Calculated properties

Crystal & Symmetry & Case & Theory & Result \\
\hline
Cd3HgTe4 & R3m & +1.5% uniaxial strain along [1-100] & Stillinger-Weber (force field) & strain energy per atom 1.195 meV atom⁻¹; σ_uniaxial (tensile > 0) 0.760 GPa \\
Ga₂AlNAs₂ & No. 44 & +2.25% uniaxial strain along [100] & GAM & strain energy per atom 4.054 meV atom⁻¹; σ_uniaxial (tensile > 0) 2.980 GPa \\
CrCo2Al & Fm-3m & -1% biaxial strain in the (001) plane & PET-OMat-S (machine-learned potential) & strain energy per atom 1.657 meV atom⁻¹; mean in-plane stress σ∥ (positive = tensile) -2.231 GPa \\
Mg₅S₃SeTe & No. 44 & +2.25% shear strain between [100] and [010] & PET-OMat-S+D3(BJ) (machine-learned potential) & strain energy per atom 0.425 meV atom⁻¹; tangential stress 0.241 GPa \\
ordered Mg₀.₂₅Cd₀.₇₅O & No. 215 & +1.5% uniaxial strain along [110], other dimensions held & DFT (r2SCAN) & strain energy per atom 1.608 meV atom⁻¹; σ_uniaxial (tensile > 0) 2.273 GPa \\
beryllium zinc sulfide (BeZn₄S₅) & No. 119 & +2.4% biaxial strain in the (001) plane & PET-OMAD-S+D3(BJ) (machine-learned potential) & strain energy per atom 6.148 meV atom⁻¹; mean in-plane stress σ∥ (positive = tensile) 2.269 GPa \\
rhombohedral lanthanum aluminate & - & -1.6% uniaxial strain along [0001] & DFT (r2SCAN) & strain energy per atom 3.521 meV atom⁻¹; σ_uniaxial (tensile > 0) -6.515 GPa \\
yttrium scandium indium nitride (YScInN₃) & No. 156 & -2% biaxial strain in the (0001) plane & DFT-LDA & strain energy per atom 13.84 meV atom⁻¹; mean in-plane stress σ∥ (positive = tensile) -9.263 GPa \\
fluorite-type nickel disilicide & - & -2.25% biaxial strain in the (110) plane & CHGNet 0.3.0 (machine-learned potential) & strain energy per atom -1.152 meV atom⁻¹; mean in-plane stress σ∥ (positive = tensile) -1.066 GPa \\
Ru₂LaGeP & No. 107 & +2% biaxial strain in the (001) plane, other dimensions held & SevenNet-0 (machine-learned potential) & strain energy per atom 14.45 meV atom⁻¹; mean in-plane stress σ∥ (positive = tensile) 5.984 GPa \\
beta-magnesium silicide & - & +1% biaxial strain in the (001) plane & DFT (r2SCAN) & strain energy per atom 1.866 meV atom⁻¹; mean in-plane stress σ∥ (positive = tensile) 1.396 GPa \\
KHBr₂ & No. 166 & -1.2% uniaxial strain along [1-100] & PET-OMat-S (machine-learned potential) & strain energy per atom 0.103 meV atom⁻¹; σ_uniaxial (tensile > 0) -0.073 GPa \\
Cu2SnS3 & Imm2 & +2% biaxial strain in the (001) plane & hybrid DFT (HSE06) & strain energy per atom 3.880 meV atom⁻¹; mean in-plane stress σ∥ (positive = tensile) 1.521 GPa \\
BaPt2As & I-42d & -3% uniaxial strain along [110] & r2SCAN+SOC & strain energy per atom 2.873 meV atom⁻¹; σ_uniaxial (tensile > 0) -1.130 GPa \\
beryllium zinc sulfide (BeZn₃S₄) & No. 160 & +0.8% uniaxial strain along [1-100] & DFT (PBEsol) & strain energy per atom 0.362 meV atom⁻¹; σ_uniaxial (tensile > 0) 0.808 GPa \\
magnesium hafnium titanium nitride (Mg₂HfTiN₄) & No. 10 & +1.5% uniaxial strain along [001], other dimensions held & PET-OMAD-S (machine-learned potential) & strain energy per atom 3.226 meV atom⁻¹; σ_uniaxial (tensile > 0) 6.528 GPa \\